Simulation summary

| formula | space group | theory | result |
|---|---|---|---|
| TbScSe2 (terbium scandium selenide) | C2/m | r²SCAN | energy above the convex hull of competing phases 28 meV/atom; Fermi-level density of states 0.56 per eV per atom |
| Ga11Ti2V11O48 (gallium titanium vanadium oxide) | P1 | r²SCAN | energy above the convex hull of competing phases 38 meV/atom |